DFT results

We ran rev-vdW-DF2 on parallel-stacked bilayer WS2 along the AbA BcB → AbA CaC sliding path (under a vertical pressure of 0.5 GPa, sites lettered from the bottom, anions in capitals) (remark: not checked against measurements; sensitive to the choice of valence shells) and found that its energy barrier for interlayer sliding is 18.36 meV per unit cell, its sliding energy barrier per unit area is 2.109 meV/Å^2 and its interlayer shear strength is 583 MPa.
We ran DFT (LDA) on a bilayer of α-In2Se3-type Ga2S3 (fourfold side up) on α-In2Se3-type Ga2S3 (fourfold side down) sliding from AbBcA BaCcB to AbBcA CbAaC stacking (sites lettered from the bottom, anions in capitals) (remark: not checked against measurements; a change to the β form may be easier than sliding) and found that its energy barrier for interlayer sliding is 15.44 meV per unit cell and its sliding energy barrier per unit area is 1.412 meV/Å^2.